{"compound": "K₃NaZr₂O₆", "space_group": "C2/m", "method": "r²SCAN", "electron occupation of the 3p subshell per potassium atom": 6.0, "occupied K 3p band center relative to the valence band maximum [eV]": -12.08, "electron occupation of the 4d subshell per zirconium atom": 1.8, "occupied Zr 4d band center relative to the valence band maximum [eV]": -2.25, "electron occupation of the 2p subshell per oxygen atom": 5.1, "occupied O 2p band center relative to the valence band maximum [eV]": -1.26}
{"compound": "Mg₄Ag₂Ga₃", "space_group": "C2/m", "method": "r²SCAN", "partial DOS of Ag 4d states at EF per eV and Ag atom": 0.049, "partial DOS of Ga 4s states at EF per eV and Ga atom": 0.094, "partial DOS of Ga 4p states at EF per eV and Ga atom": 0.44}
{"compound": "Rh₃Pt₂Ga₃", "space_group": "Immm", "method": "r²SCAN", "electron occupation of the 4p subshell per gallium atom": 2.1, "DOS-weighted average of E − EF over occupied Ga 4p states [eV]": -4.53}
{"compound": "CsGa(SeO3)2", "space_group": "C2/m", "method": "r²SCAN", "electron occupation of the 5p subshell per cesium atom": 6.0, "occupied Cs 5p band center relative to the valence band maximum [eV]": -5.78, "electron occupation of the 4s subshell per gallium atom": 0.5, "occupied Ga 4s band center relative to the valence band maximum [eV]": -6.31, "electron occupation of the 4p subshell per gallium atom": 0.8, "occupied Ga 4p band center relative to the valence band maximum [eV]": -4.44}